DFT results

When the gas-phase reaction RhF6 + CH3OH → Rh(CH3O)F5 + HF is calculated with PBE0-D3(BJ)//ωB97X-D3(BJ) (remark: the same calculation in ωB97M-V missed its lab check on transition metals' reaction enthalpies; spin-contaminated; a ground state's spin is unsure), the reaction enthalpy at 298 K is -111.3 kJ/mol.

When the gas-phase ligand exchange HfHF3 + SiH4 → HfH2F2 + SiH3F is calculated with PW6B95-D3(BJ)//ωB97X-D3(BJ) (remark: not checked against measurements), the reaction enthalpy at 298 K is 108.0 kJ/mol.

When the gas-phase ligand exchange via proton transfer Co(CH2CHCH2)(CO)3 + CH3CH(CH3)OH → Co(CH3CH(CH3)O)(CO)3 + CH3CHCH2 is calculated with PBE0-D3(BJ)//ωB97X-D3(BJ) (remark: the same calculation in ωB97M-V missed its lab check on transition metals' reaction enthalpies), the reaction enthalpy at 298 K is 33.0 kJ/mol.

When the gas-phase reaction Hf(CH3O)(MeCp)2(CH3) + Si(O)(OSiH3)2 → Hf(OSi(OSiH3)2(cyclo[C(CH3)CHCHCHCH]))(CH3O)(MeCp)(CH3) (second reactant: a molecular model of a silanone, which is an Si=O; surface modeled: silica) is calculated with PW6B95-D3(BJ)//ωB97X-D3(BJ) (remark: not checked against measurements), the reaction enthalpy at 298 K is -229.2 kJ/mol.

When the gas-phase abstraction Ni(tmeda)Cl2 + O → Ni(CH3N(CH2)CH2CH2N(CH3)CH3)Cl2 + OH (tmeda: tetramethylethylenediamine) is calculated with ωB97M-V//ωB97X-D3(BJ) (remark: this method missed its lab check on transition metals' reaction enthalpies; spin-contaminated), the reaction enthalpy at 298 K is -74.5 kJ/mol, the Gibbs energy of reaction at 100 °C and 1 bar is -83.1 kJ/mol, the Gibbs energy of reaction at 200 °C and 1 bar is -85.4 kJ/mol, the Gibbs energy of reaction at 300 °C and 1 bar is -87.7 kJ/mol and the Gibbs energy of reaction at 400 °C and 1 bar is -90.1 kJ/mol.

We ran ωB97M-V//ωB97X-D3(BJ) on the formation of Ga(SiHClCH3)(CH3)2 from Ga(CH3)3 and SiHCl via gas-phase insertion and found that its reaction enthalpy at 298 K is -205.3 kJ/mol, its Gibbs energy of reaction at 100 °C and 1 bar is -147.3 kJ/mol, its Gibbs energy of reaction at 200 °C and 1 bar is -131.1 kJ/mol, its Gibbs energy of reaction at 300 °C and 1 bar is -115.0 kJ/mol and its Gibbs energy of reaction at 400 °C and 1 bar is -99.0 kJ/mol.

We ran PBE0-D3(BJ)//ωB97X-D3(BJ) on the protolysis of Co(acac)2 by HI in the gas phase, giving Co(acac)I and Hacac (Hacac: acetylacetone (enol), acac: acetylacetonate) (remark: the same calculation in ωB97M-V missed its lab check on transition metals' reaction enthalpies) and found that its reaction enthalpy at 298 K is 10.9 kJ/mol.

We ran r²SCAN-D4//ωB97X-D3(BJ) on the gas-phase protolysis Al(CH3)F2 + HF → AlF3 + CH4 and found that its reaction enthalpy at 298 K is -165.7 kJ/mol.